First-principles data

formula  space group  system  theory  remark  result
B1 MgO  -  nitrogen-lithium pair (N_O–Li_Mg), charge -1, spin 1/2, about C4v symmetry, nucleus: Mg with 5 O at 2.08 to 2.15 Å and 1 N at 2.10 Å, 2.1 Å from the atom with the most spin, mean of 4 alike  HSE  -  ²⁵Mg NQCC -5.80 MHz; EFG asymmetry (Vxx − Vyy)/Vzz 0.27; spin density integrated over the atom's Voronoi cell -0.002 electrons; s-orbital spin population in the atom's PAW sphere -0.002 electrons; p-orbital spin population in the atom's PAW sphere -0.002 electrons
monoclinic Ga2O3  -  zinc-magnesium pair (Zn_Ga–Mg_Ga), charge -1, spin 1/2, on the Ga site with 4 O at a mean 1.84 Å and the Ga site with 6 O at a mean 2.00 Å, about C1 symmetry, nucleus: Mg with 6 O at 2.01 to 2.14 Å, part of the defect, 2.07 Å from the atom with the most spin  DD-PBE0 on HSE06 geometries  -  ²⁵Mg NQCC -4.11 MHz; spin density integrated over the atom's Voronoi cell -0.004 electrons
ordered Hf0.5Zr0.5O2  Pc, #7  tungsten-magnesium pair (W_Hf–Mg_Hf), polar orthorhombic phase, Hf and Zr in alternate (001) planes, charge -1, spin 1/2, about C1 symmetry, nucleus: Mg with 6 O at 2.07 to 2.26 Å, part of the defect, 3.64 Å from the atom with the most spin  PBEsol on HSE06 geometries  the sign means little, as η is near 1  ²⁵Mg NQCC -4.46 MHz
α-Al2O3  R-3c  Mg on Al's site next to Mg on Al's site, charge +1, spin 3/2, about C1 symmetry, nucleus: Mg with 6 O at 1.94 to 2.18 Å, part of the defect, 1.99 Å from the atom with the most spin  r²SCAN on HSE06 geometries  the ground state is unsure  ²⁵Mg NQCC 9.76 MHz; spin density integrated over the atom's Voronoi cell 0.002 electrons